Computed values

Sr2ErRuO6 (P21/c) by r²SCAN => shear modulus 76.4 GPa, Young's modulus 197 GPa, Poisson ratio 0.29, density 6.64 g/cm³, hydrostatic bulk modulus 155 GPa, universal anisotropy index 0.27